DFT results

1. zircon-type hafnium silicate, P_Si–F_O center, charge -4, C1 symmetry, atom: the defect's F, with 2 Hf and 4 O as neighbours: r2SCAN highest local vibrational mode (LVM) frequency with only this atom allowed to move 442 1/cm, single-atom vibrational frequency along the axis of intermediate stiffness with all other atoms frozen 386 1/cm, Einstein-oscillator wavenumber ν̃_E for one atom vibrating along its axis of smallest force constant in an otherwise rigid lattice 278 1/cm
2. wurtzite AlN (P63mc), B on Al's site next to Hf on Al's site, charge -1, C1 symmetry, atom: the defect's B, with 3 N, 1 Al and 1 Hf as neighbours: PBEsol at r2SCAN's lattice (remark: the ground state's spin is unsure) highest local vibrational mode (LVM) frequency with only this atom allowed to move 684 1/cm
3. 4H-silicon carbide, Cl_C–As_Si center, 4H polytype, charge +1, Cs symmetry, atom: the defect's Cl, with 3 Si and 1 As as neighbours: r2SCAN highest local vibrational mode (LVM) frequency with only this atom allowed to move 308 1/cm, single-atom vibrational frequency along the axis of intermediate stiffness with all other atoms frozen 296 1/cm, Einstein-oscillator wavenumber ν̃_E for one atom vibrating along its axis of smallest force constant in an otherwise rigid lattice 252 1/cm
4. bixbyite scandium oxide, Hᵢ–Vac_Sc center, charge 0, C1 symmetry, atom: the defect's O, with 1 O and 3 Sc as neighbours: r2SCAN highest local vibrational mode (LVM) frequency with only this atom allowed to move 614 1/cm, single-atom vibrational frequency along the axis of intermediate stiffness with all other atoms frozen 446 1/cm, Einstein-oscillator wavenumber ν̃_E for one atom vibrating along its axis of smallest force constant in an otherwise rigid lattice 288 1/cm
5. cubic Y2O3 (Ia-3), N on O's site next to a vacancy of Y, charge 0, C1 symmetry, atom: the defect's N, with 1 O and 2 Y as neighbours: r2SCAN highest local vibrational mode (LVM) frequency with only this atom allowed to move 1064 1/cm, single-atom vibrational frequency along the axis of intermediate stiffness with all other atoms frozen 209 1/cm, Einstein-oscillator wavenumber ν̃_E for one atom vibrating along its axis of smallest force constant in an otherwise rigid lattice 176 1/cm
6. c-boron nitride, C_N–C_B center, charge 0, C3v symmetry, atom: the other of the defect's two C, with 1 C and 3 N as neighbours: PBEsol at r2SCAN's lattice highest local vibrational mode (LVM) frequency with only this atom allowed to move 1007 1/cm
7. theta-Al2O3 (C2/m), N on O's site next to Si on Al's site, charge +1, at a 3-fold site of O, C1 symmetry, atom: the defect's N, with 1 Si and 2 Al as neighbours: PBEsol at r2SCAN's lattice highest local vibrational mode (LVM) frequency with only this atom allowed to move 801 1/cm
8. monoclinic gallium oxide, Vac_Ga–Si_Ga center, charge -2, at a 4-fold site of Ga, Ci but nearly C2h symmetry, atom: the defect's Si, with 6 O as neighbours: HSE06 at r2SCAN's lattice highest local vibrational mode (LVM) frequency with only this atom allowed to move 631 1/cm